Computed values

Crystal	Space group	Theory	Computed band gap [eV]
Pb1 Sb1 Ti2 Zr2	I4mm	vdW-DF-C09	0.00